Calculated properties

formula	space group	case	method	result
tetragonal CaCoAuSiGe	P-4m2, no. 115	superlattice period 2 + 2	r2SCAN	mean density of states in a window of roughly ±0.4 eV centred on EF 0.419 states/eV per atom; spin polarisation in the vicinity of the Fermi level -9.22 %; maximum site-projected spin moment 1.544 Bohr magnetons
NiGe2	Pnnm	-	r2SCAN	calculated density 7.365 g/cm3; average distance from each atom to its closest neighbor 2.389 Å; a-axis length 5.687 Å; unit cell dimension b 5.787 Å; lattice constant c 2.795 Å; mean bond length at the Ni site for 6-fold coordination 2.396 Å
monoclinic AlGaTeSSe	Cc, no. 9	superlattice period 1 + 1	sX-LDA	calculated energy band gap 2.3 eV
orthorhombic CdHgOTe	I2_12_12_1, no. 24	superlattice period 1 + 1	PBEsol	cell volume per atom 24 Å3/atom